trigonal ordered Ga0.5Al0.5N (No. 156), P3m1-ordered, unlike-pair fraction 17% | PBE | volume 11 Å³ per atom